Simulation summary

Within r2SCAN+D3(BJ), Ag$_{2}$BaSiTeS$_{2}$Se (Cm) (remark: doubtful: it includes the strain energy of another functional's geometry) is found to have an energy of mixing ΔE$_{mix}$ (reference states: BaAg$_{2}$SiS$_{3}$Se and BaAg$_{2}$SiTe$_{3}$Se, both in space group Cm) of 16.84 meV per atom.